Simulation summary

When a surface O atom (bonded to Ru, and to Si of the adsorbate; 0.7 Å above the adsorbate-free surface's top heavy atom) beside intact adsorbed SiH2(NMe2)2 on Ru(0001), with a quarter layer of O in hcp hollows (2×2) (coverage 0.99 per nm²) is calculated with r2SCAN on r2SCAN+rVV10 geometries (remark: at best metastable, as a reacted form is lower; a bond of the surface opens), the Bader charge of O (ground state) is -1.29 e and the Bader charge of O (with the core hole, counting its charge) is -0.84 e.
We ran RPBE//rev-vdW-DF2 on H transfer from adsorbed CHOH to the Mo/Si-terminated tetragonal MoSi$_{2}$(110) surface to give COH* and H* and found that its activation barrier from the adsorbed reactant is 0.27 eV.
We ran PBEsol on HSE06 geometries on Au on Si's site next to interstitial Mn in diamond cubic Si (space group Fd-3m) (charge -1, spin 5/2, about C3v symmetry, nucleus: Si with 3 Si at 2.33 to 2.39 Å, 1 Au at 2.43 Å and 1 Mn at 2.76 Å, 2.76 Å from the atom with the most spin, mean of 3 alike) (remark: not a gapped ground state in this method; sensitive to the k-mesh; rough, as it's sensitive to the k-mesh; the isotropic part lacks core polarization) and found that its isotropic ²⁹Si hyperfine coupling a is -1.78 MHz and its axial ²⁹Si hyperfine coupling b (A∥ = a + 2b) is -1.88 MHz.
We ran r2SCAN+rVV10 on an MFM capacitor at V = 0 (film: Pca21 Hf$_{0.5}$Zr$_{0.5}$O$_{2}$ (001), both electrodes: TiN (111) with Ti termination) (8 cation planes thick, ordered alloy, rock-salt TiN strained to fit the film, abrupt single-domain model, polarization counted from cubic fluorite, with 1/2 O removed and 1/2 N added for each outermost cation at its top interface, polarized toward the top interface, at the interface that the polarization points toward) (remark: not checked against measurements; the film became distorted at an interface; the film reconstructed here) and found that its areal density of contacts from the film's O to the electrode's Ti is 11.4 per nm², its shortest length of contacts from the film's O to the electrode's Ti is 2.04 Å, its mean length of contacts from the film's O to the electrode's Ti is 2.10 Å, its areal density of contacts from the film's N to the electrode's Ti is 11.4 per nm², its shortest length of contacts from the film's N to the electrode's Ti is 2.05 Å and its mean length of contacts from the film's N to the electrode's Ti is 2.15 Å.
When the sodium–boron complex (Na$_\text{i}$–B$_\text{Si}$) in α-quartz silica (space group P3$_{2}$21) (charge +1, spin 1/2, about C1 symmetry, nucleus: Na with 6 O at 2.20 to 2.62 Å, part of the defect, 2.26 Å from the atom with the most spin) is calculated with r2SCAN on HSE06 geometries (remark: not fully relaxed; the isotropic part lacks core polarization), the isotropic ²³Na hyperfine coupling a is -4.88 MHz and the axial ²³Na hyperfine coupling b (A∥ = a + 2b) is 0.81 MHz.
We ran HISS on manganese on the titanium site (Mn$_\text{Ti}$) in rutile titanium dioxide (μ$_{tot}$(q = 0) = 3 μB, μ$_{tot}$(q = -1) = 4 μB) (remark: depends on the cell's size; the host also self-traps holes; such values missed their lab check) and found that its vertical emission energy if radiative (hole capture at charge -1) is 0.52 eV and its vertical photoionization energy (hole release from charge 0) is 3.04 eV.
We ran DFT-HSE06 on the scandium–manganese complex (Sc$_\text{Ga}$–Mn$_\text{Ga}$) in hexagonal gallium nitride (charge +2, spin 1, about Cs symmetry, nucleus: Ga with 4 N at 1.92 to 2.06 Å, 3.27 Å from the atom with the most spin, mean of 2 alike) (remark: the isotropic part lacks core polarization) and found that its principal ⁶⁹Ga hyperfine value (smallest in size) is 25.4 MHz, its principal ⁶⁹Ga hyperfine value (middle in size) is 25.4 MHz and its principal ⁶⁹Ga hyperfine value (largest in size) is 29.8 MHz.
We ran DFT-HSE06 on the vacancy–magnesium complex (V$_\text{Al}$–Mg$_\text{Al}$) in theta-alumina (charge -1, spin 3/2, on the Al site with 4 O at a mean 1.77 Å and the Al site with 6 O at a mean 1.93 Å, about Cs symmetry, nucleus: Al with 6 O at 1.82 to 1.95 Å, 4.78 Å from the atom with the most spin, mean of 2 alike) (remark: the ground state is unsure; the isotropic part lacks core polarization) and found that its isotropic ²⁷Al hyperfine coupling a is -12.2 MHz and its axial ²⁷Al hyperfine coupling b (A∥ = a + 2b) is 0.50 MHz.